{"formula": "CeTeCl", "sg": "P4/nmm, tetragonal", "xc": "PET-OMat-S (machine-learned potential)", "formation energy [eV/atom]": -1.86}
{"formula": "Al7P3AsSb3", "sg": "R3m, rhombohedral", "case": "S_P (site 2 of 3), substituted fraction x = 1/9", "xc": "DFT-r2SCAN", "calculated largest gap near EF [eV]": 0.279, "calculated energy gap between occupied and unoccupied states [eV]": 0.000}
{"formula": "Pb2GeBr6", "sg": "P-31m, trigonal", "case": "2D form, 1-layer slab", "xc": "HSE06+BSE", "binding energy of the lowest Q = 0 exciton [eV]": 1.042, "lowest bright exciton energy [eV]": 2.965}
{"formula": "Hf6NiSi2", "sg": "P-62m, hexagonal", "case": "Al_Si, substituted fraction x = 1/6", "xc": "DFT-HSE06", "electronic density of states near the Fermi level (within about 0.4 eV) [states/eV per atom]": 0.592}
{"formula": "CuGePS (11-20)", "sg": "R3m, rhombohedral", "case": "7.5 Å thick layer", "xc": "DFT-r2SCAN", "calculated band gap Eg [eV]": 0.53}
{"formula": "ScRhSi3", "sg": "Cmmm", "case": "(100) surface, 5.9 Å film", "xc": "DFT-HSE06", "remark": "doubtful: it includes the strain energy of another functional's geometry", "surface formation energy [J/m2]": 1.68}
{"formula": "Fe2Ni7 (0001)", "sg": "P-31m, trigonal", "case": "6.0 Å thick layer", "xc": "DFT-r2SCAN", "surface formation energy [J/m2]": 2.01}
{"formula": "Mg4Sn3", "sg": "Immm", "xc": "DFT-PBEsol", "calculated band gap Eg [eV]": 0.00}
{"formula": "PtAgF6", "sg": "R-3, rhombohedral", "case": "Cl_F, substituted fraction x = 1/24", "xc": "DFT-r2SCAN", "a [Å]": 5.134, "lattice constant c [Å]": 14.77, "mean dopant–nearest-neighbour distance [Å]": 2.229, "relative change in volume per atom [%]": 2.973}
{"formula": "PtAg3", "sg": "Pm-3m", "case": "(311) surface, 7.3 Å film", "xc": "optB88-vdW", "electronic density of states near the Fermi level (within about 0.2 eV) [states/eV per atom]": 0.328}
{"formula": "MgSc2Mn (110)", "sg": "P4/mmm, tetragonal", "case": "6.7 Å thick layer", "xc": "DFT-PBEsol", "surface formation energy [J/m2]": 1.33}
{"formula": "CaCoGa4", "sg": "Pmma, orthorhombic", "case": "Vac_Co×, supercell size: 24 atoms", "xc": "DFT-PBEsol", "electronic density of states near the Fermi level (within about 0.4 eV) [states/eV per atom]": 0.330}
{"formula": "BaTiF5", "sg": "C2/c", "case": "neutral F vacancy (site 2 of 3), 42-atom cell, from the pure elements", "xc": "DFT-r2SCAN", "ΔEf [eV]": 6.25}
{"formula": "GeBiTe3", "sg": "P-31m", "case": "P substituting for Te, 1 in 18", "xc": "rVV10", "substitution energy [eV]": 0.95}
{"formula": "NiZnAs", "sg": "P4/nmm", "case": "(001) surface, 11.0 Å film", "xc": "DFT (LDA)", "electronic density of states near the Fermi level (within about 0.2 eV) [states/eV per atom]": 0.592}
{"formula": "KHS (potassium sulfhydrate)", "sg": "Pmc21, orthorhombic", "case": "(110) facet, 4.1 Å thick layer", "xc": "DFT-HSE06", "calculated direct gap Eg,dir [eV]": 3.854}
{"formula": "Zn2Ga2N2SO", "sg": "Pm, monoclinic", "xc": "PBEsol+D3(BJ)", "remark": "doubtful: it includes the strain energy of another functional's geometry", "formation energy [eV/atom]": -0.70}
{"formula": "CrCo5", "sg": "Cm, monoclinic", "xc": "DFT-r2SCAN", "remark": "doubtful", "aggregate compressional wave velocity VP [km s⁻¹]": 5.936, "shear sound speed (polycrystalline) [km s⁻¹]": 3.379, "θD from elastic constants [K]": 504.6}
{"formula": "Ir2Rh3", "sg": "P-1, triclinic", "case": "Vac_Ir× (next to 5 Ir and 7 Rh), supercell size: 30 atoms", "xc": "DFT-r2SCAN", "electronic density of states near the Fermi level (within about 0.4 eV) [states/eV per atom]": 1.134}
{"formula": "ordered AgCd2In0.5Ga0.5Se4", "sg": "Amm2, orthorhombic", "xc": "AM05", "remark": "doubtful: it includes the strain energy of another functional's geometry", "formation energy [eV/atom]": -0.47}
{"formula": "ScNi6Ge4", "sg": "P-6m2, hexagonal", "case": "Sn_Ge (9-fold site), substituted fraction x = 1/12", "xc": "r²SCAN+SOC", "remark": "doubtful: it includes the strain energy of another functional's geometry", "substitution energy [eV]": 1.15}
{"formula": "MgBe2P2 (11-20)", "sg": "P-3m1, trigonal", "case": "7.3 Å thick layer", "xc": "DFT-HSE06", "calculated band gap Eg [eV]": 1.96}
{"formula": "Yb5Cu2Cd", "sg": "I4/mcm, tetragonal", "case": "Vac_Cd×, pure-element reservoirs, 32-atom supercell", "xc": "DFT-PBEsol", "ΔEf [eV]": 1.49}
{"formula": "ScHfZn2", "case": "(110) thin film, t ≈ 9 Å, outermost Hf atoms replaced with Y", "xc": "DFT-HSE06", "electronic density of states near the Fermi level (within about 0.2 eV) [states/eV per atom]": 0.770}
{"formula": "Ga3Al2N2As3", "sg": "R3m", "case": "(11-20) surface, 3.7 Å film", "xc": "HSE03", "calculated direct gap Eg,dir [eV]": 2.781}
{"formula": "pyrochlore-type indium pyrosilicate", "case": "Pt_In, substituted fraction x = 1/8", "xc": "DFT (LDA)", "net magnetic moment of the simulation cell (spin only) [Bohr magnetons]": 1, "largest on-site spin moment [Bohr magnetons]": 0.418}
{"formula": "Ni2SiO4", "sg": "Fd-3m", "case": "C substituting for O, 12.5% C", "xc": "DFT (LDA)", "remark": "doubtful: the moment doesn't fit the electron count, so bands are partly filled on this k-mesh", "net magnetic moment of the simulation cell (spin only) [Bohr magnetons]": 4.995, "largest on-site spin moment [Bohr magnetons]": 1.534}
{"formula": "Nb3MoAl2C2", "sg": "P3m1", "case": "(11-20) surface, 7.7 Å film", "xc": "DFT-HSE06", "remark": "doubtful: it includes the strain energy of another functional's geometry", "surface formation energy [J/m2]": 2.78}
{"formula": "AlSiTe", "sg": "R-3m, rhombohedral", "case": "2D form, 2-layer", "xc": "DFT-HSE06", "me* [m₀]": 1.20}
{"formula": "InCrS3", "sg": "Cmc21, orthorhombic", "case": "2D form, 1-layer slab", "xc": "DFT-r2SCAN", "CBM depth below vacuum [eV]": 4.97}
{"formula": "TaW3S2Se6", "sg": "P3m1", "xc": "sX-LDA", "electronic density of states near the Fermi level (within about 0.4 eV) [states/eV per atom]": 0.174}
{"formula": "In2MnNiO6 (010)", "sg": "P21/c, monoclinic", "case": "5.3 Å thick layer", "xc": "HSEsol", "magnetic moment [μ_B/atom]": 0.50}